Calculated properties

Formula & Space group & Functional & Result \\
\hline
CaPt₃ & R-3m, rhombohedral & DFT-r2SCAN & formation energy -0.82 eV/atom \\
Y₈CP₃S₃ & R-3m, rhombohedral & DFT-r2SCAN & interband ε2 (0.5 eV) 35; interband ε2 (0.75 eV) 15; interband ε2 (1 eV) 5.3; interband ε2 (1.25 eV) 4.7; interband ε2 (1.5 eV) 4.9; interband ε2 (2 eV) 2.6 \\